DFT results

rhombohedral Pb₂SeTe (#166) by DFT (PBE) (remark: doubtful) → electron band mass 0.13 m0
tetragonal HgCl (#139), +2% (100) biaxial strain, out-of-plane dimension fixed by DFT (LDA) → electron band mass 0.69 m0
monoclinic In₅Al₃N₈ (#12) by DFT (PBEsol) → electron band mass 0.16 m0
orthorhombic HfGeTi₂O₈ (#25), applied [010]–[001] shear of +1.5% by DFT (LDA) → electron band mass 0.57 m0